Simulation summary

compound	system	functional	remark	energy of the heaped or upright form less the flat-lying form [eV]
3-atom Ir cluster on TiN(111), with a full layer of O in the places of the next N, and H on one O in three	unreacted with the surface	PBEsol	the same calculation in r2SCAN+rVV10 missed its lab check; rests on an intact structure that is metastable against reacting with the surface; an idealized termination	-0.31
Ta_4 cluster adsorbed on a freestanding MoS2 monolayer with a top-side S vacancy concentration of 1/16	unreacted with the surface	PBEsol	the same calculation in r2SCAN+rVV10 missed its lab check; rests on an intact structure that is metastable against reacting with the surface; the flat form isn't level	0.93
a 3-atom Al cluster on θ-TaN(0001), with a full layer of NH in the places of the next N	unreacted with the surface	PBEsol	the same calculation in r2SCAN+rVV10 missed its lab check; an idealized termination	-0.10
Al3 cluster adsorbed on clean alpha-Al2O3(0001)	unreacted with the surface	rev-vdW-DF2	the same calculation in r2SCAN+rVV10 missed its lab check; the flat form isn't level	-0.51
Co cluster with 4 atoms on Ru(0001)	unreacted with the surface	r2SCAN+rVV10	this method missed its lab check; the program warned about an electronic state	1.24
adsorbed silver cluster of 5 atoms on clean monoclinic HfO2(-111)	unreacted with the surface	rev-vdW-DF2	the same calculation in r2SCAN+rVV10 missed its lab check; the heaped form may be barely stable, or a saddle	0.18
Ir cluster with 4 atoms on Mo(110)	unreacted with the surface	PBEsol	the same calculation in r2SCAN+rVV10 missed its lab check	2.46
supported Co_5 cluster on bare GaN(10-10)	unreacted with the surface	r2SCAN+rVV10	this method missed its lab check; its magnetic state differs between methods	0.44
a 4-atom Rh cluster on bare WC(0001), ending in W	unreacted with the surface	PBEsol	the same calculation in r2SCAN+rVV10 missed its lab check; a larger cell may hold a lower, longer shape	3.01
Ni cluster with 5 atoms on Al(111)	unreacted with the surface	r2SCAN+rVV10	this method missed its lab check; rests on an intact structure that is metastable against reacting with the surface	1.35
a 2-atom Bi cluster on Si(100)-(2×1), with one H on each dimer atom	unreacted with the surface	HSE06+D3(BJ)//r2SCAN+rVV10	the same calculation in r2SCAN+rVV10 missed its lab check	-0.03
4-atom Co cluster on bare β-Mo2N(001)	unreacted with the surface	PBEsol	the same calculation in r2SCAN+rVV10 missed its lab check; rests on an intact structure that is metastable against reacting with the surface	1.27
Al_3 on monolayer h-BN	unreacted with the surface	r2SCAN+rVV10	this method missed its lab check	-0.05
2-atom molybdenum nucleus on α-cristobalite SiO2(101) bearing 4.9 single (non-geminal) silanols per nm²	unreacted with the surface	r2SCAN+rVV10	this method missed its lab check; may include a change of the surface itself; rests on an intact structure that is metastable against reacting with the surface	-0.20
Al cluster with 4 atoms on Cu(100)	unreacted with the surface	RPBE	the same calculation in r2SCAN+rVV10 missed its lab check; a larger cell may hold a lower, longer shape	1.41
a 3-atom Mo cluster on β-Si3N4(10-10) with 4.5 NH2 and 4.5 NH per nm²	unreacted with the surface	r2SCAN+rVV10	this method missed its lab check; may include a change of the surface itself; rests on an intact structure that is metastable against reacting with the surface; the flat form isn't level	-0.39
adsorbed tantalum cluster of 3 atoms on single-layer WSe2	unreacted with the surface	r2SCAN+rVV10	this method missed its lab check	0.82
a 6-atom Mn cluster on bare AlN(10-10)	unreacted with the surface	PBEsol	the same calculation in r2SCAN+rVV10 missed its lab check; a larger cell may hold a lower, longer shape	-0.19
supported Ru_3 cluster on bare MgO(100)	unreacted with the surface	rev-vdW-DF2	the same calculation in r2SCAN+rVV10 missed its lab check; its magnetic state differs between methods	-0.73
supported Rh_4 cluster on bare RuAl(110)	unreacted with the surface	RPBE	the same calculation in r2SCAN+rVV10 missed its lab check; a larger cell may hold a lower, longer shape	1.29